Calculated properties

Crystal  Space group  Theory  Remark  top zone-centre optical mode [cm⁻¹]
SrZnOTe  Cmc2_1, orthorhombic  PBEsol  without LO-TO splitting  488
Mn5FeCo4 intermetallic  P4/mmm, tetragonal  PET-OMat-S (machine-learned potential)  without LO-TO splitting  299
HfFeRhAl intermetallic  F-43m, cubic  PBEsol  without LO-TO splitting  295
SrAg2SeTe  P3m1, trigonal  MACE-MPA-0 (machine-learned potential)  without LO-TO splitting  136
platinum nickel germanide Pt5NiGe4  Amm2, orthorhombic  MACE-MPA-0 (machine-learned potential)  without LO-TO splitting  237
Ni5Sn  Cmmm  PBEsol  without LO-TO splitting  271
RbMgCrBr6  P312  PET-OMat-S (machine-learned potential)  without LO-TO splitting  277
MnRhPtAl intermetallic  F-43m, cubic  PET-OMat-S (machine-learned potential)  without LO-TO splitting  269
MoPAs  C2/m  PBEsol  without LO-TO splitting  418
Sc2CrF8  C2/m  PBEsol  without LO-TO splitting  587
KBaBi  P63/mmc  PET-MAD-S 1.6 (machine-learned potential)  without LO-TO splitting  131
Ti2AgAl3  Cmmm  EAM (force field)  doubtful: it relaxed to a cell whose proportions differ from the given one's by over 8%; without LO-TO splitting  276
Sn3Se2S4  P-1, triclinic  PET-OMat-S+D3(BJ) (machine-learned potential)  without LO-TO splitting  317
Nb2CrFe3  P63/mmc  MACE-MPA-0 (machine-learned potential)  without LO-TO splitting  274
cesium mercury indium selenide CsHg2InSe4  I222, orthorhombic  PET-MAD-S 1.6+D3(BJ) (machine-learned potential)  without LO-TO splitting  243
tantalum niobium carbide TaNb2C2  R-3m, rhombohedral  PBEsol  without LO-TO splitting  652